C10H5ClO3 in P-1, at 6 GPa by r2SCAN+D3(BJ) -> electron effective mass 2.41 m_e
gadolinium carbide (Gd2C) in R-3m, No. 166, ε_[0001] = -3%, uniaxial by PBEsol+SOC -> density of states within about 0.2 eV of the Fermi level 0.631 states/eV per atom, largest spin moment on one atom 6.951 μB, largest orbital moment on one atom, in size 0.006 μB